* W2MoS3Se3 in Cm, No. 8, +0.75% isotropic strain within the (001) plane: optB86b-vdW computed minimum vertical band gap 1.373 eV